Al₂BGaSb₄ [Pm, no. 6]
functional: DFT-HSE06
orientationally averaged effective hole mass (harmonic average): 0.158 mₑ
ΔH_mix relative to GaAl₃Sb₄ (Pmm2) and GaB₃Sb₄ (Pmm2): 63.70 meV atom⁻¹

AgMg₆Sn [P4/mmm, no. 123], same cell size and shape as Mg₆InSn
functional: DFT-r2SCAN
ρ(300 K): 10.4 micro-ohm cm

NaO₄Rb₂Tc [I4̄, no. 82]
functional: r²SCAN+D3(BJ)
remark: doubtful
average electronic part of the relative permittivity: 3.356
directionally averaged long-wavelength refractive index: 1.832

Te₄VW [R3m, no. 160]
functional: rVV10
mean atomic volume: 26.7 Å^3/atom